* Lu<sub>2</sub>SO<sub>2</sub> (Ima2): DFT (PBEsol) bulk modulus B<sub>0</sub> 125 GPa